First-principles data

## AlGaO3(11-20) surface (space group No. 148), 9.9 Å thick film
DFT-PBEsol results
IP: 7.08 eV

## GeSc2SeTe3(010) surface (space group No. 44), 14.5 Å thick film
DFT (r2SCAN) results
electron affinity χ: 4.17 eV

## Ta2ScYO8 (space group No. 3), Zr atom occupying a Sc lattice site (Zr_Sc), 1 of 4 replaced
SevenNet-0+D3(BJ) (machine-learned potential) results
substitutional energy: 0.70 eV

## D022 Ga3Nb(100) surface, 7.7 Å thick film
DFT-PBE results
E_surf: 1.51 J/m²

## CdPO3, atomically thin sheet
DFT-PBE results
theoretical energy band gap: 1.35 eV

## Al2GaInN4 (space group No. 8), neutral interstitial Ga (Ga_i), 32-atom simulation cell, with respect to the elemental phases
DFT (LDA) results
remark: doubtful: it includes the strain energy of another functional's geometry
defect formation energy: 6.82 eV

## NiCoAs2 (space group No. 58)
DFT-PBE results
unit cell dimension a: 5.012 Å
b lattice parameter: 6.226 Å
cell parameter along the c axis: 3.621 Å
mass per unit volume: 7.862 g/cc
average nearest-neighbor distance: 2.426 Å
shortest interatomic contact: 2.424 Å

## In2GaB3N3P3 (space group P31m), neutral Ga-on-In antisite, 36-atom cell, from the pure elements
DFT (r2SCAN) results
remark: doubtful: it includes the strain energy of another functional's geometry
defect formation energy: -0.73 eV

## NbTaN2(11-20) surface (space group No. 187), 7.3 Å thick film
DFT (LDA) results
average nearest-neighbor distance: 2.119 Å
film thickness measured between the outermost atomic centers: 5.665 Å
shortest interatomic contact: 2.027 Å

## ZnMgO2 (space group No. 160), neutral Mg vacancy (V_Mg), 28-atom simulation cell, with respect to the elemental phases
PBE+D3(BJ) results
remark: doubtful: it includes the strain energy of another functional's geometry
defect formation energy: 8.53 eV

## Pb2SSe(11-20) surface (space group No. 166), 4.3 Å thick film
DFT-PBEsol results
electron affinity χ: 3.07 eV

## Sn2Si3Ge5C10 (space group C2)
DFT-PBE results
V/N: 12.5 Å3/atom